First-principles data

Formula  Space group  System  Method  Bader charge of Al (ground state) [e]  Change in the Bader charge of Al (from the perfect crystal) [e]
alpha-Al2O3  R-3c  C on Al's site next to a vacancy of O, charge +1, atom: Al with 5 O at 1.81 to 1.94 Å, 2.0 Å from the defect  DFT (r2SCAN)  2.48  -0.03